Simulation summary

rev-vdW-DF2 run on decomposition of surface-bound cyclo[CH(SiI3)CHCHCHCH] to surface cyclopentadienyl and surface SiI3 on CoSi(100) terminated by both Co and Si (remark: this method missed its lab check) finished: reaction barrier measured from the adsorbed reactant = 0.62 eV, transition-state energy relative to the gas-phase reactant = -1.71 eV
rev-vdW-DF2 run on reaction Pt(cod)* → Pt(cyclo[CH2CH2CHCHCH2CHCHCH])* + H* on Si-terminated PtSi(011) (axes b < a < c), cod: 1,5-cyclooctadiene (remark: this method missed its lab check) finished: reaction barrier measured from the adsorbed reactant = 1.13 eV
RPBE//rev-vdW-DF2 run on dissociation of adsorbed Hacac into adsorbed acac and H on Mo(321), Hacac: acetylacetone (enol), acac: acetylacetonate finished: reaction barrier measured from the adsorbed reactant = 0.59 eV, transition-state energy relative to the gas-phase reactant = -0.81 eV
RPBE//rev-vdW-DF2 run on CH3N(C)CH2C(CH2)O* → CH3N(C)CH2C(CH)O* + H* on Ni(111) finished: reaction barrier measured from the adsorbed reactant = 0.71 eV
r2SCAN+rVV10//rev-vdW-DF2 run on AlH(CH3)2F* → AlH(CH3)F* + CH3* on Al-terminated γ-TiAl(110) (remark: the same calculation in rev-vdW-DF2 missed its lab check; the slab's lower magnetic state isn't used; further bonds break past the saddle) finished: reaction barrier measured from the adsorbed reactant = 0.07 eV
r2SCAN+rVV10//rev-vdW-DF2 run on reaction Cu(dmap)2* → Cu(CH3N(CH3)CH2C(CH3)O)(dmap)* + H* on Al-terminated θ-CuAl2(001) precovered with 3.8 CH3 per nm², 1.83 nm² cell, dmap: 1-dimethylamino-2-propoxide (remark: the same calculation in rev-vdW-DF2 missed its lab check on clean surfaces' barriers; the surface itself rearranges; the layer rearranges into a higher form than its reference, and a lower one may exist; the barrier may be too high, as the path starts above the reactants' lowest state; the search may have missed a lower arrangement of the layer) finished: reaction barrier measured from the adsorbed reactant = 1.88 eV
r2SCAN+rVV10//rev-vdW-DF2 run on the reaction SiClF3* → SiF3* + Cl* on Si-terminated NiSi2(111) (remark: the same calculation in rev-vdW-DF2 missed its lab check) finished: reaction barrier measured from the adsorbed reactant = 0.81 eV, transition-state energy relative to the gas-phase reactant = 0.52 eV
r2SCAN+rVV10//rev-vdW-DF2 run on reaction cyclo[CH(SiI)CHCHCHCH]* → (Cp)* + SiI* on Sc/Si-terminated ScSi(010) (axes c < a < b) (remark: the same calculation in rev-vdW-DF2 missed its lab check; the path may rise further; a lower path, on which other bonds change too, may exist; the barrier may be far too high, as the path may not begin at the reactant's lowest pose; only an estimate, as no saddle converged) finished: reaction barrier measured from the adsorbed reactant = 0.95 eV
optB88-vdW//rev-vdW-DF2 run on surface reaction SiHF* → SiH* + F* on the Si-terminated IrSi(011) surface (axes b < a < c) (remark: the same calculation in rev-vdW-DF2 missed its lab check) finished: reaction barrier measured from the adsorbed reactant = 0.38 eV
optB88-vdW//rev-vdW-DF2 run on CH2CH(CH2)OH* → CH2C(CH2)OH* + H* on Ir(111) (remark: the same calculation in rev-vdW-DF2 missed its lab check) finished: reaction barrier measured from the adsorbed reactant = 0.62 eV
RPBE//rev-vdW-DF2 run on cyclo[CH2CH2CHCHCH]* → CpH* + H* on Si-terminated CoSi2(111) finished: reaction barrier measured from the adsorbed reactant = 0.66 eV
r2SCAN+rVV10//rev-vdW-DF2 run on splitting of surface-bound NO into adsorbed nitrogen and oxygen atoms on Si-terminated Mo5Si3(110) (remark: the same calculation in rev-vdW-DF2 missed its lab check) finished: reaction barrier measured from the adsorbed reactant = 0.40 eV
optB88-vdW//rev-vdW-DF2 run on surface reaction P2* → 2 P* over the Al-terminated (110) plane of Al3Ta (remark: the same calculation in rev-vdW-DF2 missed its lab check; the barrier may be too low, as DFT didn't follow the whole path) finished: reaction barrier measured from the adsorbed reactant = 1.21 eV
r2SCAN+rVV10//rev-vdW-DF2 run on reaction Al(Me-amd)(CH3)2* → Al(CH3)2* + Me-amd* on Al-terminated RuAl(100), Me-amd: N,N'-dimethylacetamidinate (remark: the same calculation in rev-vdW-DF2 missed its lab check) finished: reaction barrier measured from the adsorbed reactant = 0.75 eV, transition-state energy relative to the gas-phase reactant = -1.15 eV
RPBE//rev-vdW-DF2 run on bond cleavage in Mo(NH3)F* yielding Mo(NH3)* and F* on the Mo/N-terminated (001) facet of β-phase Mo2N finished: reaction barrier measured from the adsorbed reactant = 0.52 eV
r2SCAN+rVV10//rev-vdW-DF2 run on SiHCl3* decomposition to SiHCl2* + Cl* over Ni/Si-terminated NiSi(111) with 2.6 atoms/nm² of predeposited silicon, 1.16 nm² cell (remark: the same calculation in rev-vdW-DF2 missed its lab check on clean surfaces' barriers) finished: reaction barrier measured from the adsorbed reactant = 1.28 eV, reverse reaction barrier with respect to separately adsorbed products = 2.12 eV, transition-state energy relative to the gas-phase reactant = 0.86 eV